DFT results

When Ag<sub>3</sub>CuSi<sub>2</sub>Te<sub>6</sub> [P1] is calculated with Boltzmann equation in r²SCAN+rVV10, the relative coherence contribution to the lattice thermal conductivity at room temperature (BTE, r2SCAN) is 21.75 %, the lattice thermal conductivity anisotropy ratio κ<sub>max</sub>/κ<sub>min</sub> at room temperature (BTE, r2SCAN) is 1.25, the smallest eigenvalue of the κ<sub>L</sub> tensor at room temperature (r2SCAN-BTE) is 0.48 W m-1 K-1, the r2SCAN Boltzmann-equation mean phonon linewidth relative to frequency at room temperature is 5.71 % and the κ<sub>l</sub>,avg (300 K, phonon BTE, r2SCAN) is 0.55 W m-1 K-1. When the (11-20) surface of Zn4Ga5Al3O16 [R3m] is calculated with r²SCAN, the γ<sub>surf</sub> is 2.0 J/m2. When Ag<sub>2</sub>CdSSiTe<sub>3</sub> [Cm] is calculated with strained cells' stresses (r²SCAN+rVV10), the longitudinal elastic constant supplied to AMSET is 66 GPa. When copper antimony ditelluride (CuSbTe<sub>2</sub>) [P3m1] (temperature: 300, bands: hse06, carriers: holes, doping: 19) is calculated with strained cells' stresses (r²SCAN), the longitudinal elastic constant supplied to AMSET is 86 GPa.